First-principles data

dimerized Si(100)-(2×1) slab with one Si–OH and one Si–H bond per dimer (all Si–OH on the same side of the row), band of the bend of OH bonded to Si (3 modes per cell) at the reacting site before the step O-H* + HfCl4 → O-HfCl3* + HCl, simulation cell of 1.2 nm² by GGA-PBEsol (remark: not checked against measurements; rough, from few k-points) → integrated IR absorption intensity per cell, summed over both in-plane polarisations 370 km/mol